DFT results

Within HSE06 on r2SCAN geometries, an O atom (neighbours Zn at 2.09 Å (which has 4 O), In at 2.28 Å (6 O), In at 2.30 Å (6 O), In at 2.40 Å (5 O), In at 2.46 Å (5 O); H at 2.10 Å; 2.1 Å from the defect) with the most spin in its sphere at interstitial H (charge 0; as H on metal; nearest metals Zn at 1.8 Å, In at 2.2 Å, In at 3.0 Å, Zn at 3.1 Å and Zn at 3.3 Å) in low-density amorphous InGaZnO₄ (5.53 g/cm³) (remark: a learned potential made the glass; the structure isn't a minimum in HSE06; this form is never the stable one in HSE06) is found to have a net s spin on the atom (in its PAW sphere) of 0.011 electrons and a net p spin on the atom (in its PAW sphere) of 0.270 electrons.